First-principles data

La4Bi2S9 [Pnma, No. 62] by r2SCAN+rVV10 shifted to the HSE06 gap => refractive index for 589 nm light polarised parallel to the a-axis 3.32, refractive index n_b at 589 nm 3.21, refractive index along the c axis at 589 nm 3.20
CaAg2(CO3)2 [R-3] by r2SCAN shifted to the HSE06 gap => RI at 589 nm (polarization ⊥ c) 1.85, refractive index along the c axis at 589 nm 1.67
Na2SrPuO4 [P2/m, No. 10] by r2SCAN shifted to the HSE06 gap => principal refractive index at 589 nm (41° from a) 1.76, refractive index n_b at 589 nm 1.90, refractive index at 589 nm at 20° to the c axis 1.95
β-Ti(H2PO4)(PO4) by r2SCAN+rVV10 shifted to the HSE06 gap => refractive index at 589 nm at 5° to the c axis 1.74, refractive index n_b at 589 nm 1.77, refractive index nearly perpendicular to (100) at a wavelength of 589 nm 1.80
Co7Sb2O12 [C2, No. 5] by r2SCAN+U shifted to the HSE06 gap => refractive index nearly perpendicular to (100) at a wavelength of 589 nm 2.04, refractive index n_b at 589 nm 2.06, refractive index at 589 nm at 7° to the c axis 2.09
Mg2MnN3 [Cmc21, No. 36] by r2SCAN shifted to the HSE06 gap => refractive index for 589 nm light polarised parallel to the a-axis 2.99, refractive index n_b at 589 nm 2.76, refractive index along the c axis at 589 nm 3.05
Cs5S3 [I4/m, No. 87] by r2SCAN+rVV10 shifted to the HSE06 gap => RI at 589 nm (polarization ⊥ c) 2.01, refractive index along the c axis at 589 nm 2.06
LiPuCl6 [P-31m, No. 162] by r2SCAN+rVV10 shifted to the HSE06 gap => RI at 589 nm (polarization ⊥ c) 2.09, refractive index along the c axis at 589 nm 2.40
C12H12F12 [P-1, No. 2] by r2SCAN+rVV10 shifted to the HSE06 gap => index of refraction at 42° to the b-axis for a wavelength of 589 nm 1.50, index of refraction at 589 nm almost perpendicular to the ab-plane 1.50, principal refractive index at 589 nm (44° from a) 1.51
LiCeEuSe3 [Cmcm, No. 63] by r2SCAN+rVV10 shifted to the HSE06 gap => refractive index for 589 nm light polarised parallel to the a-axis 2.19, refractive index n_b at 589 nm 2.25, refractive index along the c axis at 589 nm 2.26
K4SnSiS6 [P1, No. 1] by r2SCAN+rVV10 shifted to the HSE06 gap => principal refractive index at 589 nm (10° from a) 1.94, refractive index at 589 nm at 31° to the c axis 2.06, index of refraction at 34° to the b-axis for a wavelength of 589 nm 2.07
Li2RuH6 [Immm, No. 71] by r2SCAN shifted to the HSE06 gap => refractive index for 589 nm light polarised parallel to the a-axis 3.08, refractive index n_b at 589 nm 2.32, refractive index along the c axis at 589 nm 2.33
beta-RbCuC2 by r2SCAN shifted to the HSE06 gap => RI at 589 nm (polarization ⊥ c) 1.69, refractive index along the c axis at 589 nm 2.51
KCaAl2F9 [C2221, No. 20] by r2SCAN shifted to the HSE06 gap => refractive index for 589 nm light polarised parallel to the a-axis 1.39, refractive index n_b at 589 nm 1.40, refractive index along the c axis at 589 nm 1.40
Cs2PaNp2S6 [C2/m] by r2SCAN+rVV10 shifted to the HSE06 gap => index of refraction at 589 nm almost perpendicular to the ab-plane 2.11, principal refractive index at 589 nm (4° from a) 2.43, refractive index n_b at 589 nm 2.86
Li2PbPaCl8 [P-1] by r2SCAN+rVV10 shifted to the HSE06 gap => index of refraction at 32° to the b-axis for a wavelength of 589 nm 1.72, principal refractive index at 589 nm (48° from a) 1.79, refractive index at 589 nm at 37° to the c axis 1.80